ordered Sn0.25Si0.75 [Pmma] by GFN1-xTB (tight binding) => mean atomic volume 23.9 Å³ per atom